Calculated properties

Compound	Space group	Case	Theory	Result
GeNb2GaSb2	P-4m2	-	MS2	density of electronic states g(E) within roughly 0.2 eV on either side of the Fermi level 0.342 states/eV per atom
Ti3Mo2Al	P4/mmm	-	TPSS	density of electronic states g(E) within roughly 0.2 eV on either side of the Fermi level 1.015 states/eV per atom
BaLaAu2Sn2	P-3m1	-	TPSS	density of electronic states g(E) within roughly 0.2 eV on either side of the Fermi level 0.442 states/eV per atom
LaYPtCu	Amm2	-	DFT-PBEsol	density of electronic states g(E) within roughly 0.2 eV on either side of the Fermi level 0.780 states/eV per atom; avg. Fermi velocity v_F 3.861 10⁵ m/s; G_Hill 23.06 GPa; E_VRH 63.19 GPa; direction-averaged ω_p 4.080 eV; direction-averaged resistivity scaling figure of merit (ρ_0λ) 13.33 10⁻¹⁶ Ω m²
YPtAs	P-6m2	-	PBEsol+SOC	density of electronic states g(E) within roughly 0.2 eV on either side of the Fermi level 0.398 states/eV per atom; avg. Fermi velocity v_F 5.373 10⁵ m/s
CuAl	Pm-3m	-	BEEF-vdW	density of electronic states g(E) within roughly 0.2 eV on either side of the Fermi level 0.349 states/eV per atom; avg. Fermi velocity v_F 9.006 10⁵ m/s
β-MoB	Cmcm	+3.6% equibiaxial strain in (100), other strain components zero	HSEsol	density of electronic states g(E) within roughly 0.2 eV on either side of the Fermi level 0.367 states/eV per atom; avg. Fermi velocity v_F 7.055 10⁵ m/s; E(ε) − E(0) 62.95 meV/atom; average in-plane normal stress (+ tensile, − compressive) 25.66 GPa
BiSbAs2	R3m	-1% uniaxial deformation along [1-100]	DFT (LDA)	density of electronic states g(E) within roughly 0.2 eV on either side of the Fermi level 0.220 states/eV per atom; E(ε) − E(0) 0.650 meV/atom; stress along the uniaxial loading direction (positive for tension) -0.769 GPa
W4TaN5	P-6m2	-	r2SCAN-L	density of electronic states g(E) within roughly 0.2 eV on either side of the Fermi level 0.446 states/eV per atom
Ti3Au2NiInAl2	Amm2	-	DFT-HSE06	density of electronic states g(E) within roughly 0.2 eV on either side of the Fermi level 0.409 states/eV per atom
CrAg3Te4	P-43m	-	MS2	density of electronic states g(E) within roughly 0.2 eV on either side of the Fermi level 0.578 states/eV per atom; spin polarization near E_F 21.41 %; max. atomic spin moment m_s 2.406 μB
Sc2RuCo	Fm-3m	-	DFT-r2SCAN	density of electronic states g(E) within roughly 0.2 eV on either side of the Fermi level 0.515 states/eV per atom; avg. Fermi velocity v_F 6.226 10⁵ m/s; G_Hill 67.81 GPa; E_VRH 175.3 GPa; C11 255.1 GPa; C12 83.55 GPa
NbRuRhPt	Pmmm	-	DFT-r2SCAN	density of electronic states g(E) within roughly 0.2 eV on either side of the Fermi level 0.495 states/eV per atom; avg. Fermi velocity v_F 5.504 10⁵ m/s
BaPdZn2Ge	Imm2	at 2 GPa	vdW-DF-cx	density of electronic states g(E) within roughly 0.2 eV on either side of the Fermi level 0.389 states/eV per atom
RuAuZnSn	F-43m	-	OFR2	density of electronic states g(E) within roughly 0.2 eV on either side of the Fermi level 0.738 states/eV per atom; avg. Fermi velocity v_F 4.609 10⁵ m/s
La2LiZnSi2	P-6m2	-	WC	density of electronic states g(E) within roughly 0.2 eV on either side of the Fermi level 0.641 states/eV per atom
Mo3GeSi2	P4/mmm	-	LDA (VWN)	density of electronic states g(E) within roughly 0.2 eV on either side of the Fermi level 1.057 states/eV per atom
SnTiGe2Te2	P4mm	-	DFT-PBEsol	density of electronic states g(E) within roughly 0.2 eV on either side of the Fermi level 0.430 states/eV per atom; G_Hill 30.34 GPa; E_VRH 79.96 GPa; C11 120.0 GPa; C12 52.98 GPa; C13 52.01 GPa
LiS8	P-1	P = 1.5 GPa	DFT (LDA)	density of electronic states g(E) within roughly 0.2 eV on either side of the Fermi level 0.229 states/eV per atom
Ir2PtNi	I-4m2	+1.5% equibiaxial strain in (001), other strain components zero	DFT-PBEsol	density of electronic states g(E) within roughly 0.2 eV on either side of the Fermi level 1.214 states/eV per atom; avg. Fermi velocity v_F 3.292 10⁵ m/s; E(ε) − E(0) 13.34 meV/atom; average in-plane normal stress (+ tensile, − compressive) 10.06 GPa
GeSi3	Cc	ε = +3% along [100], all other strain components zero	MS-B86bl	density of electronic states g(E) within roughly 0.2 eV on either side of the Fermi level 0.037 states/eV per atom
RhNiCuIn	F-43m	-	DFT-r2SCAN	density of electronic states g(E) within roughly 0.2 eV on either side of the Fermi level 0.333 states/eV per atom; avg. Fermi velocity v_F 5.470 10⁵ m/s
TaW5	Cmmm	P = 1.5 GPa	DFT-PBEsol	density of electronic states g(E) within roughly 0.2 eV on either side of the Fermi level 0.377 states/eV per atom
Nb4WMo	P-3m1	-	r2SCAN+SOC	density of electronic states g(E) within roughly 0.2 eV on either side of the Fermi level 0.944 states/eV per atom